crystal	symmetry	functional	remark	photon energy hν at the 1 per micron onset of direct absorption [eV]	computed excess of the optical onset over the energy gap [eV]	photon energy hν at the 10 per micron onset of direct absorption [eV]	α_dir(589 nm) [per μm]	ideal solar cell efficiency for a 0.5 μm thick absorber with direct absorption only [%]
rhombohedral lithium yttrium sulfide LiYS2	R-3m, rhombohedral	r²SCAN shifted to the HSE06 gap	-	4.01	1.11	4.04	0.00	0.0
monoclinic sodium copper oxide Na4CuO3	Cc, monoclinic	r²SCAN shifted to the HSE06 gap	-	2.87	0.07	4.00	0.00	5.5
KSCN	Pbcm	r²SCAN shifted to the HSE06 gap	-	5.64	0.39	5.87	0.00	0.0
triclinic C19H14NP	P-1, triclinic	r²SCAN+rVV10 shifted to the HSE06 gap	-	3.73	0.05	4.00	0.00	0.5
hexagonal NH4Cl	P63mc, hexagonal	r²SCAN+rVV10 shifted to the HSE06 gap	-	6.59	0.15	7.01	0.00	0.0
orthorhombic Li3GaGeO5	Pna21, orthorhombic	r²SCAN shifted to the HSE06 gap	-	5.34	0.05	6.15	0.00	0.0
trigonal cesium thallium gold sulfide Cs3TlAu6S5	P31m, trigonal	r²SCAN+rVV10 shifted to the HSE06 gap	-	3.31	0.32	3.72	0.00	2.3
monoclinic barium magnesium chloride Ba2MgCl6	P21/c, monoclinic	r²SCAN+rVV10 shifted to the HSE06 gap	-	7.07	0.08	7.33	0.00	0.0
monoclinic CsAtBr4	C2/c, monoclinic	r²SCAN+rVV10 shifted to the HSE06 gap	-	3.13	0.26	3.58	0.00	3.3
triclinic CsSbBrF3	P-1, triclinic	r²SCAN shifted to the HSE06 gap	-	5.05	0.16	5.14	0.00	0.0
LiBi4Nb3O14	C2/c	r²SCAN shifted to the HSE06 gap	-	4.07	0.09	4.23	0.00	0.0
monoclinic LaSBr	P21/c, monoclinic	r²SCAN+rVV10 shifted to the HSE06 gap	-	3.71	0.06	4.23	0.00	0.5
monoclinic TlTaOCl4	C2, monoclinic	r²SCAN+rVV10 shifted to the HSE06 gap	-	3.54	0.50	3.74	0.00	0.9
monoclinic potassium sodium neptunium fluoride K2NaNpF6	P21/c, monoclinic	r²SCAN shifted to the HSE06 gap	-	4.43	1.56	4.87	0.00	0.9
tetragonal C9H20Br5N	I-4, tetragonal	r²SCAN+rVV10 shifted to the HSE06 gap	-	4.06	0.38	4.07	0.00	0.0
monoclinic LiBe2AsH2	P21/m, monoclinic	r²SCAN shifted to the HSE06 gap	-	4.18	0.63	4.28	0.00	0.0
Mg14MnFeO16	P4/mmm	r²SCAN+U shifted to the HSE06 gap	-	5.06	1.35	5.79	0.00	0.0
KAsO2	Pbcm	r²SCAN shifted to the HSE06 gap	-	5.21	0.08	5.38	0.00	0.0
tetragonal Cs2Ba(O2)2	I-42d, tetragonal	r²SCAN shifted to the HSE06 gap	-	4.23	0.12	4.79	0.00	0.0
tetragonal samarium silver sulfide SmAgS2	P43212, tetragonal	r²SCAN shifted to the HSE06 gap	4f levels left out	3.03	0.28	3.38	0.00	4.2
tetragonal K5Br4F	I4/mmm, tetragonal	r²SCAN+rVV10 shifted to the HSE06 gap	-	5.49	0.13	6.63	0.00	0.0
monoclinic C10H13Cl3N4Ni	Cc, monoclinic	r²SCAN+rVV10 shifted to the HSE06 gap	-	3.44	0.34	4.67	0.00	1.4
PrAsO4	I41/a	r²SCAN shifted to the HSE06 gap	4f levels left out	6.27	0.04	6.65	0.00	0.0
CsDy(SO4)2	P-3	r²SCAN shifted to the HSE06 gap	4f levels left out	7.74	0.16	7.91	0.00	0.0